Calculated properties

Within WC, BiSbSiO₅ in Cm (remark: doubtful: it includes the strain energy of another functional's geometry) is found to have an alloy formation enthalpy from the Cmc21 parent compounds Bi₂SiO₅ and Sb₂SiO₅ of 2.016 meV per atom. Bi₃SbSi₂O₁₀ in P1 was studied in MACE-MPA-0+D3(BJ) (machine-learned potential) (remark: doubtful: the cell and its end members may not have kept one structure), where its alloy formation enthalpy from the Cmc21 parent compounds Bi₂SiO₅ and Sb₂SiO₅ equals -5.824 meV per atom.